Simulation summary

Hf₂SSe₃ (P3m1, no. 156), -3% biaxial strain in the (0001) plane, other dimensions held by r2SCAN+D3(BJ) -> average nearest-neighbour interatomic distance 2.594 Å, minimum first-shell distance around S 2.516 Å, maximum distance from S to its first-shell neighbors 2.516 Å
FePd₆Au (P4/mmm, no. 123), on the lattice of FePd6Ni by DFT (PBEsol) -> average nearest-neighbour interatomic distance 2.651 Å, average of the 12 shortest interatomic distances from the Au site 2.734 Å
RuAgCu₂ (P2/m, no. 10), +3.6% biaxial strain in the (001) plane, other dimensions held by DFT (r2SCAN) -> average nearest-neighbour interatomic distance 2.637 Å, minimum first-shell distance around Cu 2.637 Å, maximum distance from Cu to its first-shell neighbors 2.808 Å
Mn₃Ge (Pm3̄m, no. 221), +1.5% shear strain between [001] and [110] by DFT (PBEsol) -> average nearest-neighbour interatomic distance 2.527 Å, minimum first-shell distance around Ge 2.527 Å, maximum distance from Ge to its first-shell neighbors 2.554 Å
Ta₄Ru₂NiAl₉ (P4mm, no. 99), -4.5% biaxial strain in the (001) plane, other dimensions held by DFT (r2SCAN) -> average nearest-neighbour interatomic distance 2.623 Å, minimum first-shell distance around Ta 2.603 Å, maximum distance from Ta to its first-shell neighbors 2.842 Å
GaAlPAs (Cm, no. 8), on the lattice of InAlPAs by DFT (r2SCAN) -> average nearest-neighbour interatomic distance 2.489 Å, average of the 4 shortest interatomic distances from the Ga site 2.503 Å
C26H12Cl4GaSe14 (P21/m), on the lattice of C26H12Cl4GaS14 by r2SCAN+D3(BJ) -> average nearest-neighbour interatomic distance 1.444 Å, average Se-site bond length (first coordination sphere) 1.875 Å
NiPtSi2 (Pmc21), on the lattice of IrPtSi2 by DFT (r2SCAN) -> average nearest-neighbour interatomic distance 2.369 Å, average of the 10 shortest interatomic distances from the Ni site 2.604 Å
Ti2NbSb (P4/mmm), on the lattice of Hf2NbSb by DFT (r2SCAN) -> average nearest-neighbour interatomic distance 2.988 Å, average of the 10 shortest interatomic distances from the Ti site 3.027 Å
IrRu7 (Fm-3m), +1.5% shear strain between [110] and [001] by DFT (r2SCAN) -> average nearest-neighbour interatomic distance 2.671 Å, minimum first-shell distance around Ir 2.671 Å, maximum distance from Ir to its first-shell neighbors 2.699 Å
InTlF₆ (R3̄, no. 148), on the lattice of BiTlF6 by DFT (r2SCAN) -> average nearest-neighbour interatomic distance 2.112 Å, average of the 6 shortest interatomic distances from the In site 2.101 Å
C₆H₁₈N₈O₆S₂ (P1̄, no. 2), -3.6% biaxial strain in the (001) plane, other dimensions held by HSE06+D3 -> average nearest-neighbour interatomic distance 1.107 Å, minimum first-shell distance around N 1.010 Å, maximum distance from N to its first-shell neighbors 1.021 Å
Ni6Cu2Sn4BiSb (P1), on the lattice of Ni6Au2Sn4BiSb by DFT (r2SCAN) -> average nearest-neighbour interatomic distance 2.562 Å, average Cu-site bond length (first coordination sphere) 2.763 Å
Ca₂BiSbO₆ (C2/m, no. 12), on the lattice of Ba2BiSbO6 by DFT (PBEsol) -> average nearest-neighbour interatomic distance 2.170 Å, average of the 12 shortest interatomic distances from the Ca site 3.042 Å
CaFe₂Si₂ (I4/mmm, no. 139), -3% uniaxial strain along [001], other dimensions held by DFT (PBEsol) -> average nearest-neighbour interatomic distance 2.399 Å, minimum first-shell distance around Fe 2.242 Å, maximum distance from Fe to its first-shell neighbors 2.242 Å
TeO3 (R-3c), +2.25% shear strain between [1-100] and [11-20] by hybrid DFT (HSE06) -> average nearest-neighbour interatomic distance 1.902 Å, minimum first-shell distance around O 1.896 Å, maximum distance from O to its first-shell neighbors 1.914 Å
Ta2W3Ga (Cmmm), on the lattice of Ta2W3Sn by DFT (r2SCAN) -> average nearest-neighbour interatomic distance 2.794 Å, average of the 14 shortest interatomic distances from the Ga site 2.992 Å
Zr₂PdLi₃Al₂ (P3m1, no. 156), on the lattice of Zr2PdCu3Al2 by DFT (r2SCAN) -> average nearest-neighbour interatomic distance 2.583 Å, average of the 11 shortest interatomic distances from the Li site 2.717 Å
Hg3Zn3Se4Te2 (P3m1), +3% biaxial strain in the (0001) plane, other dimensions held by DFT (r2SCAN) -> average nearest-neighbour interatomic distance 2.612 Å, minimum first-shell distance around Te 2.680 Å, maximum distance from Te to its first-shell neighbors 2.824 Å
Fe₇Mn₃ (P3m1, no. 156), +2.25% shear strain between [0001] and [11-20] by DFT (r2SCAN) -> average nearest-neighbour interatomic distance 2.368 Å, minimum first-shell distance around Mn 2.374 Å, maximum distance from Mn to its first-shell neighbors 2.496 Å
Nb7Pt (I4/mmm), on the lattice of V7Pt by DFT (r2SCAN) -> average nearest-neighbour interatomic distance 2.581 Å, average Nb-site bond length (first coordination sphere) 2.728 Å
Ni₅Co₂SiGe₃ (P3m1, no. 156), +1.8% shear strain between [1-100] and [11-20] by DFT (r2SCAN) -> average nearest-neighbour interatomic distance 2.319 Å, minimum first-shell distance around Co 2.253 Å, maximum distance from Co to its first-shell neighbors 2.663 Å
La3Pd4Cu4 (Immm), +1.5% uniaxial strain along [100], other dimensions held by DFT (r2SCAN) -> average nearest-neighbour interatomic distance 2.710 Å, minimum first-shell distance around La 3.031 Å, maximum distance from La to its first-shell neighbors 3.212 Å
nickel(II) pyrovanadate (C2/c, no. 15), on the lattice of Zn2V2O7 by DFT (r2SCAN) -> average nearest-neighbour interatomic distance 1.745 Å, average of the 5 shortest interatomic distances from the Ni site 1.996 Å